Simulation summary

| formula | space group | system | functional | remark | result |
|---|---|---|---|---|---|
| L12 Ni3In | - | Ru_In defect, 12.5% Ru-doped | DFT-PBEsol | doubtful | total spin magnetic moment of the cell 0.593 μB |
| Cu2MnGeS4 | Pmn21 | neutral S vacancy (site 3 of 3), 32-atom cell | DFT (r2SCAN) | - | total spin magnetic moment of the cell 20 μB; maximum local spin moment 4.350 μB |
| ZnIn2S2Se2 | P1 | As substituting for S (site 2 of 2), 1 in 10 | r2SCAN+D3(BJ)-ATM | - | total spin magnetic moment of the cell 1 μB; maximum local spin moment 0.422 μB |
| Mg2CoH5 | P4/nmm | V_H⁰ defect (site 2 of 2), 32-site supercell | DFT (r2SCAN) | - | total spin magnetic moment of the cell 0.999 μB; maximum local spin moment 0.506 μB |
| Ir7Co | Fm-3m | Rh_Co defect, 1 out of 4 | vdW-DF-cx | doubtful | total spin magnetic moment of the cell 4.649 μB |
| epsilon-InSe | - | Ta_Se defect (site 2 of 2), 1 out of 16 | r2SCAN+rVV10 | doubtful: the moment doesn't fit the electron count, so bands are partly filled on this k-mesh | total spin magnetic moment of the cell 0.566 μB; maximum local spin moment 0.241 μB |
| AlBrI2 | Cm | Al_i⁰ defect, 36-site supercell | rVV10 | - | total spin magnetic moment of the cell 1 μB; maximum local spin moment 0.168 μB |
| ZrMnIr | C2/m | Ti_Mn defect, 1 out of 12 | DFT-PBEsol | doubtful | total spin magnetic moment of the cell 1.589 μB |
| Sr2InSbO6 | P21/c | neutral Sr-on-Sb antisite, 40-atom cell | DFT (r2SCAN) | - | total spin magnetic moment of the cell 3 μB; maximum local spin moment 0.360 μB |
| thortveitite-type Sc2Ge2O7 | - | W_Ge defect, 1 out of 6 | optB88-vdW | - | total spin magnetic moment of the cell 2 μB; maximum local spin moment 1.269 μB |
| Sr3CaF8 | I4/mmm | F_i⁰ defect, 48-site supercell | DFT (LDA) | - | total spin magnetic moment of the cell 0.997 μB; maximum local spin moment 0.390 μB |
| MgHfTi2O7 | C2 | V_Ti⁰ defect, 33-site supercell | r2SCAN+rVV10 | - | total spin magnetic moment of the cell 4 μB; maximum local spin moment 0.927 μB |
| Bi3SbSe3Te3 | Cm | Pb_Bi defect (site 2 of 3), 1 out of 9 | r2SCAN+rVV10 | doubtful: the moment doesn't fit the electron count, so bands are partly filled on this k-mesh | total spin magnetic moment of the cell 0.556 μB; maximum local spin moment 0.075 μB |
| Li4NbFe3O12 | P2 | neutral Fe-on-Li antisite (site 4 of 4), 40-atom cell | r2SCAN+rVV10 | not the ground state | total spin magnetic moment of the cell 21 μB; maximum local spin moment 3.788 μB |
| HfSeH2 | R3m | V_H⁰ defect (site 1 of 2), 32-site supercell | N12 | doubtful | total spin magnetic moment of the cell 0.144 μB; maximum local spin moment 0.017 μB |
| WMo3Se7Te | P3m1 | In_W defect, 1 out of 4 | r2SCAN+D3(BJ) | doubtful | total spin magnetic moment of the cell 0.111 μB; maximum local spin moment 0.020 μB |
| FrHO | Cmc21 | neutral O interstitial, 36-atom cell | DFT (r2SCAN) | - | total spin magnetic moment of the cell 2 μB; maximum local spin moment 1.055 μB |
| Ba2ThCu2S5 | C2/m | Mn_Cu defect, 1 out of 6 | DFT-PBEsol | doubtful: the moment doesn't fit the electron count, so bands are partly filled on this k-mesh | total spin magnetic moment of the cell 4.296 μB; maximum local spin moment 3.529 μB |
| CsNaPH | P3m1 | Ge_P defect, 25% Ge-doped | DFT-PBEsol | - | total spin magnetic moment of the cell 1 μB; maximum local spin moment 0.062 μB |
| InGa3TeSe3 | P3m1 | Cl_Se defect (site 2 of 3), 1 out of 12 | BEEF-vdW | doubtful: the moment doesn't fit the electron count, so bands are partly filled on this k-mesh | total spin magnetic moment of the cell 0.556 μB; maximum local spin moment 0.052 μB |
| Ni7Zn | Fm-3m | O_i⁰ defect, 32-site supercell | vdW-DF2 | doubtful | total spin magnetic moment of the cell 10.51 μB |
| RbMnO6I | P312 | V_O⁰ defect, 27-site supercell | DFT (r2SCAN) | - | total spin magnetic moment of the cell 8.999 μB; maximum local spin moment 2.801 μB |
| Mg6TiO8 | Fm-3m | neutral H interstitial, 30-atom cell | DFT-PBEsol | - | total spin magnetic moment of the cell 1 μB; maximum local spin moment 0.403 μB |
| Y2IrNi | P4/mmm | Fe_Ni defect, 1 out of 8 | DFT (r2SCAN) | doubtful | total spin magnetic moment of the cell 2.506 μB |